PBEsol on HSE06 geometries gives the V(Ga) defect in wurtzite GaN (charge 0, spin 3/2, about C3v symmetry, nucleus: Ga with 4 N at 1.94 to 1.96 Å, 4.93 Å from the atom with the most spin) a quadrupole coupling eQVzz/h of ⁶⁹Ga of 3.24 MHz and a net spin on the atom (in its Voronoi cell) of -0.001 electrons. DD-PBE0 on HSE06 geometries predicts that Cu on Ga's site in β-Ga2O3 in C2/m (charge +1, spin 3/2, on the Ga site with 6 O at a mean 2.00 Å, about Cs symmetry, nucleus: Ga with 4 O at 1.82 to 1.89 Å, 3.4 Å from the atom with the most spin, mean of 2 alike) has a quadrupole coupling eQVzz/h of ⁶⁹Ga of 25.4 MHz and a net spin on the atom (in its Voronoi cell) of -0.002 electrons.